We ran r2SCAN on r2SCAN+rVV10 geometries on a Cl atom (in Cl3Zr; bonded to Zr, and to Al of the surface) of reacted ZrCl4 (split into Cl3Zr (on Al and O) and Cl (on Al)) on bare a-Al2O3 (coverage = 0.90/nm2) (remark: one small patch, and a learned potential made the glass; other products may be lower) and found that its Bader charge of Cl (ground state) is -0.73 e, its Bader charge of Cl (with the core hole, counting its charge) is 0.02 e and its adsorbate's gain of Bader electrons with the core hole (which overstates the charge transfer) is 0.18. When the etch step (*N)2(*NH)Sn(NH2) + HF(g) → (*N)2(*NH)SnF + NH3(g) (HF replacing NH2; Sn in place of the reacting Si atom) on β-Si3N4(0001) with 6.0 NH2 and 6.0 NH per nm² (1.50 nm² cell) is calculated with HSE06-D3(BJ)//r2SCAN+rVV10 (remark: r2SCAN+rVV10 missed its lab check on barriers), the activation barrier (from the adsorbed state) is 0.35 eV, the transition-state energy (relative to the separated reactants) is -0.49 eV and the reverse barrier (from the adsorbed products) is 0.29 eV. When Al(CH3) on Al(CH3)-precovered (5.3 nm⁻²) Al/Ni-terminated NiAl(110) (lateral cell area: 0.94 nm²) is calculated with rev-vdW-DF2, the shortest bond from adsorbate Al to surface Ni is 2.34 Å, the shortest bond from adsorbate Al to surface Al is 2.79 Å, the Al-C bond length within the adsorbate is 1.97 Å and the C-H bond length within the adsorbate is 1.10 Å. We ran ωB97X-D3(BJ) on the reactant complex of the gas-phase protolysis VCl4 + (CH3)2NNH2 → V(CH3N(CH3)NH)Cl3 + HCl (doublet) and found that its entropy at 298 K and 1 bar relative to the separated reactants is -182.1 J/(mol K), its total Hirshfeld charge on the first reactant's atoms is -0.21 e and its net spin population on the first reactant's atoms is 1.00.